Within PBEsol, intermetallic Sr4MgIn3 (R-3m) is found to have a bulk modulus of 29 GPa. The (100) surface plane of titanium cobalt germanide (TiCoGe) (Pnma) (9.2 Å thin film) was studied in PBEsol, where its density of states within about 0.2 eV of the Fermi energy equals 0.647 states/eV per atom. AgSSeY(0001) (R-3m) (10.9 Å thin film) was studied in PBEsol, where its conduction band minimum below the vacuum level equals 4.58 eV. Within PBEsol, the (001) surface of SrMgAu (Pnma) (8.9 Å film) is found to have a density of states within about 0.2 eV of the Fermi energy of 0.686 states/eV per atom. Within HSE06, a neutral Y-on-Mn antisite in Y3Mn2Ge7 (P2/m) (24-atom cell) is found to have a density of states within about 0.4 eV of the Fermi energy of 0.343 states/eV per atom, a DOS spin polarization near E_F of -7.43 %, a total spin moment per cell of 6.834 Bohr magnetons and a maximum local spin moment of 3.384 Bohr magnetons. The (100) surface of MgPt2In (I4/mmm) (10.4 Å film) was studied in PBEsol, where its γ_surf equals 1.36 J/m². Neutral antisite Au on the vanadium sublattice (Au_V) (site 2 of 3) in intermetallic V5Au (Cmmm) (Au-rich environment, 24 atoms per supercell) was studied in HSE06 (remark: doubtful: it includes the strain energy of another functional's geometry), where its formation enthalpy equals 0.40 eV. The neutral N interstitial (N_i) in hollandite-type Cr4KO8 (supercell size: 26 atoms) was studied in HSEsol, where its total spin moment per cell equals 17 Bohr magnetons and its maximum local spin moment equals 2.246 Bohr magnetons. Within PBEsol, intermetallic La3Pt3Ni(100) (Imm2) (4.0 Å thin film) is found to have a γ_surf of 1.11 J/m². intermetallic Ta5Nb2Ni6(10-11) (R-3m) (4.2 Å thin film) was studied in PBEsol, where its density of states within about 0.2 eV of the Fermi energy equals 1.076 states/eV per atom. A neutral V-on-Ta antisite (site 1 of 3) in Ta4NbVN6 (P-6) (36-atom cell) was studied in r2SCAN, where its density of states within about 0.4 eV of the Fermi energy equals 0.176 states/eV per atom. Within vdW-DF3-opt2, a (100) surface slab of potassium sodium vanadium oxide (KNa2VO4) (thickness t ≈ 14 Å (ordered-cell indices)) is found to have a conduction band minimum below the vacuum level of 3.03 eV.